Simulation summary

| compound | space group | functional | volume per atom [Å³/atom] |
|---|---|---|---|
| Sr3CaO4 | Pm-3m | r²SCAN | 17 |
| NaAgZnSnS4 | I-4, tetragonal | vdW-DF-cx | 23 |
| SrSeS | Cmcm, orthorhombic | vdW-DF3-opt1 | 26 |
| W2IrPt | Cmmm, orthorhombic | PET-MAD-S 1.6 (machine-learned potential) | 15 |